{"formula": "low-density a-InGaZnO4 model with ρ = 5.53 g·cm⁻³", "case": "O atom (bonded to 2 In and 1 Ga; to 2 In and 2 Ga without the defect; 3.15 Å from the defect) at interstitial H (charge +1; as a hydroxyl; nearest metals Zn at 2.5 Å, Ga at 2.5 Å, Zn at 2.5 Å, Ga at 2.7 Å and Zn at 3.0 Å)", "xc": "HSE06 on r2SCAN geometries", "remark": "such values missed their lab check; a learned potential made the glass", "quadrupole coupling C_Q of ¹⁷O [MHz]": 4.00}